DFT results

Within PET-OMAD-S+D3(BJ) (machine-learned potential), Ba6ZrSe6S2 (space group I4/mmm, No. 139) is found to have an aggregate shear-wave velocity V_S of 2.173 km/s and a θ_D from the mean sound velocity of 223.4 K. Within rigid-ion Morse (force field), Ba2Sn3O8 (space group C2/m, No. 12) (-0.75% (001) biaxial strain) is found to have an elastic strain energy of 0.788 meV/atom and an average in-plane normal stress (+ tensile, − compressive) of -1.039 GPa. Hg6SeTe5 (space group Pmm2, No. 25) was studied in DFT (PBEsol) (remark: metallic, and in good metals electrons carry most of the heat; the lattice part leaves out scattering by electrons, so may be too high), where its lowest zone-center optical phonon frequency (negative if imaginary) equals 17.48 cm⁻¹, its κ_l,avg (300 K) equals 1.229 W/(m·K) and its orientation-averaged phonon thermal conductivity at 300 K for isotopically pure material equals 1.231 W/(m·K). VTl2F4 (space group I4/mmm) (+2.4% biaxial strain in the (001) plane) was studied in rMS-RPBEl, where its N(E) within ~0.2 eV of E_F equals 0.241 states/eV per atom, its spin polarization ratio near the Fermi energy equals 95.76 % and its largest local magnetic moment (spin contribution) equals 2.657 μB. Within SevenNet-l3i5 (machine-learned potential), ZrGeO4 (space group I-4m2) is found to have a bulk modulus of 162 GPa. In the lab, ZrGeO4 (I41/a) shows a bulk modulus of 238 GPa. rocksalt indium monoselenide (space group Fm-3m, No. 225) was studied in HSE06+D3(BJ) (remark: doubtful: it includes the strain energy of another functional's geometry), where its energy difference ΔE with respect to the R3m phase equals 87.88 meV/atom. Within DFT (PBEsol), AlB2N3 (space group P3m1, No. 156) (+2% (11-20) biaxial strain) is found to have an elastic strain energy of 12.34 meV/atom and an average in-plane normal stress (+ tensile, − compressive) of 13.03 GPa. Within PBEsol+U, Zr3TiO (space group Pm-3m, No. 221) is found to have a bulk modulus of 141 GPa. Within r2SCAN meta-GGA, FrLuS2 (space group P63/mmc, No. 194) is found to have a static dielectric constant ε_0 of 12.0. Within HISS+SOC, Mo3WO12 (space group P1) (-3% biaxial strain in the (001) plane) is found to have a calculated electronic band gap of 3.63 eV. NaLi2BiBr6 (space group R3, No. 146) was studied in r2SCAN meta-GGA, where its lowest zone-center optical phonon frequency (negative if imaginary) equals 48.88 cm⁻¹. Within DFT-LDA, Ga2ScAsS3 (space group Cm, No. 8) is found to have an atomic volume of 23.1 Å^3/atom.